| Crystal | Space group | Case | Method | Remark | Result |
|---|---|---|---|---|---|
| trigonal ScZr2N3 | P-3m1, No. 164 | - | r2SCAN+SOC | - | N(E) within ~0.2 eV of E_F 0.258 states/eV per atom |
| tetragonal Ta2WO6 (001) surface | P42/mnm, No. 136 | film thickness 4.2 Å | r²SCAN | - | N(E) within ~0.2 eV of E_F 0.697 states/eV per atom |
| orthorhombic SrAgAl2Si | Imm2, No. 44 | - | LDA | - | N(E) within ~0.2 eV of E_F 0.225 states/eV per atom |
| Hf2Co6B | - | (111) film, about 9 Å thick (on the ordered crystal's own axes) | PBEsol | - | N(E) within ~0.2 eV of E_F 0.972 states/eV per atom; spin polarisation near the Fermi level -53.84 %; maximum atom-resolved spin moment 0.694 μ_B |
| tetragonal Hf3Pd5 (110) surface | P4/mmm, No. 123 | film thickness 7.2 Å | r²SCAN | doubtful | N(E) within ~0.2 eV of E_F 0.527 states/eV per atom |
| trigonal Co3AuSn2 (10-10) surface | P-3m1, No. 164 | film thickness 7.5 Å | LDA | - | N(E) within ~0.2 eV of E_F 1.444 states/eV per atom; spin polarisation near the Fermi level -54.60 %; maximum atom-resolved spin moment 1.566 μ_B |
| trigonal Ge2Te3 | P-31m, No. 162 | free-standing 2D crystal, 4L | HSE06 | - | N(E) within ~0.2 eV of E_F 0.295 states/eV per atom |
| monoclinic Sc4Te4Se (110) surface | C2/m, No. 12 | film thickness 15.1 Å | HISS | - | N(E) within ~0.2 eV of E_F 0.336 states/eV per atom |
| beta-Ta2N (10-11) surface | - | film thickness 6.7 Å | HSE06 | - | N(E) within ~0.2 eV of E_F 0.430 states/eV per atom |
| trigonal YScSe2 | P-3m1, No. 164 | - | r²SCAN | - | N(E) within ~0.2 eV of E_F 0.583 states/eV per atom; mean Fermi speed 4.038 10⁵ m/s |
| Ni3Au2In2 | R-3m | (0001) surface, 6.7 Å film | WC | doubtful | N(E) within ~0.2 eV of E_F 0.571 states/eV per atom |
| VNi2Ge | - | (010) surface slab, around 8 Å in thickness, indices relative to the ordered structure's axes | HSE06 | - | N(E) within ~0.2 eV of E_F 0.387 states/eV per atom |
| orthorhombic Ca2Pd2Cu (100) surface | Immm, No. 71 | film thickness 6.4 Å | HSE06 | - | N(E) within ~0.2 eV of E_F 0.344 states/eV per atom |
| YSi2 | - | (10-11) surface slab, ~8 Å thick, outermost Si replaced by Ge | PBEsol | doubtful | N(E) within ~0.2 eV of E_F 0.374 states/eV per atom |
| orthorhombic NbPtAu | Cmcm, No. 63 | - | PBEsol | - | N(E) within ~0.2 eV of E_F 0.578 states/eV per atom |
| tetragonal CaSc4Zn5 (101) surface | P4/mmm, No. 123 | film thickness 6.6 Å | HSE06 | - | N(E) within ~0.2 eV of E_F 0.635 states/eV per atom |
| perovskite SrIrO3 | Pnma | (001) surface, 8.3 Å film | r²SCAN | - | N(E) within ~0.2 eV of E_F 0.558 states/eV per atom |
| V | Pm-3n | (001) surface, 4.1 Å film | LDA | - | N(E) within ~0.2 eV of E_F 1.926 states/eV per atom |
| TiCoNi4Al4 | Cm | - | HSE06 | - | N(E) within ~0.2 eV of E_F 0.287 states/eV per atom |
| rhombohedral PdAl4Si (11-20) surface | R-3m, No. 166 | film thickness 6.3 Å | r²SCAN | doubtful | N(E) within ~0.2 eV of E_F 0.353 states/eV per atom |
| tetragonal TiIrO4 (110) surface | I41md, No. 109 | film thickness 4.6 Å | PBEsol | - | N(E) within ~0.2 eV of E_F 0.801 states/eV per atom |
| hexagonal Hf4GaSnN2 | P-6m2, No. 187 | - | r2SCAN-L | - | N(E) within ~0.2 eV of E_F 0.394 states/eV per atom |
| rhombohedral Ga2S2Te | R-3m, No. 166 | free-standing 2D crystal, 2L | r2SCAN-L | - | N(E) within ~0.2 eV of E_F 0.234 states/eV per atom |
| P | P-3m1 | - | HSEsol | - | N(E) within ~0.2 eV of E_F 0.127 states/eV per atom |